Simulation summary

[HSE06 hybrid DFT] cubic CdTe, pair made of chlorine on the tellurium site and a vacancy on the tellurium sublattice (remark: the host may rearrange around Cl_Te–v_Te(+1); the host may rearrange around Cl_Te–v_Te(-1)): (1+/1-) defect level above the top of the valence band = 1.44 eV, (1+/1-) defect level below the bottom of the conduction band = 0.07 eV
[r2SCAN meta-GGA] (0 0 1) double perovskite NaNd2IrO6 surface, terminated by 0.5 O (out of 2 O) over NdO, NdO, 2 O, NaIr, 2 O, NdO, NdO, 2 O and NaIr, from the bulk band edges (remark: 4f levels left out): VBM depth below vacuum = 4.81 eV
[r2SCAN+U+rVV10] (0 1 -1) NaMo6Cl13 surface (P-1), terminated by Na (out of NaCl) over Cl (out of NaCl) and Cl, from the bulk band edges: EA = 3.68 eV
[DD-RSH-CAM] GaAl2As3 (Cc), vacancy on the arsenic sublattice, Wyckoff position 4a (0.37, 0.42, 0.12) (remark: further charges may be stable): (3+/1+) defect level above the top of the valence band = 0.35 eV, (3+/1+) defect level below the bottom of the conduction band = 1.81 eV, (1+/1-) defect level above the top of the valence band = 1.12 eV, (1+/1-) defect level below the bottom of the conduction band = 1.04 eV, (1-/2-) defect level above the top of the valence band = 1.96 eV, (1-/2-) defect level below the bottom of the conduction band = 0.20 eV
[r2SCAN with HSE06 band edges] Ca4Si2O7F2 (P21/c), vacancy on the silicon sublattice, 4e site at (0.23, 0.19, 0.63), most favorable growth conditions for the defect: formation energy in the -3 charge state with the Fermi level at the valence band maximum = 15.87 eV, formation energy in the -4 charge state with the Fermi level at the valence band maximum = 20.21 eV
[r2SCAN with HSE06 band edges] Li2MgSi (P-43m), boron on the silicon site, at the defect's most favorable μ limit: formation energy in the 0 charge state with the Fermi level at the valence band maximum = 2.06 eV, formation energy in the -1 charge state with the Fermi level at the valence band maximum = 2.07 eV
[r2SCAN meta-GGA] orthorhombic Mo2C, neutral vacancy on the molybdenum sublattice, Mo-rich limit: E_form = 2.53 eV
[HSE06 hybrid DFT] cubic In2O3, pair made of hafnium on the indium site and a vacancy on the indium sublattice: binding energy of the complex for Hf(In)[1+] + V(In)[3-] ⇌ (Hf(In)–V(In))[2-] (positive if bound) = 1.50 eV